Computed values

According to PET-OMAD-S (machine-learned potential), HfPtSi (Pnma) (+2% biaxial strain in the (001) plane) has an elastic strain energy of 12.29 meV per atom and a half-trace of the in-plane stress tensor (compression negative) of 6.070 GPa.
According to SevenNet-l3i5 (machine-learned potential), a sheet of VSn2S6 (-1% biaxial strain in its plane) has an elastic strain energy of 1.898 meV per atom and an average in-plane stress σ_2D (+ tensile, − compressive) of -0.824 N/m.
According to DFT (PBEsol), Ca3O6W (#148) ((0001)-plane biaxial strain: +1%) has an elastic strain energy of 1.333 meV per atom and a half-trace of the in-plane stress tensor (compression negative) of 1.804 GPa.
According to MACE-MPA-0 (machine-learned potential), ordered Mg0.5Zn0.5O (#6) ([001]–[010] shear strain: +0.75%) has an elastic strain energy of 0.084 meV per atom and a shear stress of 0.294 GPa.
At the SevenNet-0 (machine-learned potential) level, ordered Mg0.375Cd0.5Hg0.125Se (#6) (under biaxial strain of +2% in the (010) plane, other dimensions fixed) shows an elastic strain energy of 6.851 meV per atom and a half-trace of the in-plane stress tensor (compression negative) of 1.829 GPa.
According to PET-OMAD-S (machine-learned potential), PbFCl-type OSZr (-3% axial strain in the [110] direction) has an elastic strain energy of 10.29 meV per atom and an axial stress under uniaxial loading (tensile positive) of -8.530 GPa.
At the SevenNet-0 (machine-learned potential) level, NbNiSi (#216) (under biaxial strain of -2.25% in the (111) plane, other dimensions fixed) shows an elastic strain energy of 17.73 meV per atom and a half-trace of the in-plane stress tensor (compression negative) of -8.774 GPa.
According to EAM (force field), Al2CuTa (#139) ([100]–[001] shear strain: +1.12%) (remark: doubtful: it relaxed to a cell whose proportions differ from the given one's by over 8%) has an elastic strain energy of 0.212 meV per atom and a shear stress of 0.392 GPa.
According to DFT (PBEsol), ordered SnS1.25Se0.25Te0.5 (#8) ((010)-plane biaxial strain: +3%) has an elastic strain energy of 7.761 meV per atom and a half-trace of the in-plane stress tensor (compression negative) of 1.526 GPa.
According to DFT (PBEsol), a freestanding sheet of ordered Mg0.5Cd0.5Cl2 (uniaxially strained in-plane by +2%, normal to a shortest lattice vector, remaining dimensions unchanged) has an elastic strain energy of 1.538 meV per atom and a uniaxial stress (tension positive) of 0.641 N/m.
At the DFT (PBE) level, Ga2AlAsSb2 (Imm2) (-3% biaxial strain in the (001) plane, other dimensions held) shows an elastic strain energy of 20.87 meV per atom and a half-trace of the in-plane stress tensor (compression negative) of -4.158 GPa.
At the PET-OMat-S (machine-learned potential) level, BaO3Ti (#87) ((001)-plane biaxial strain: +2%) shows an elastic strain energy of 3.368 meV per atom and a half-trace of the in-plane stress tensor (compression negative) of 1.548 GPa.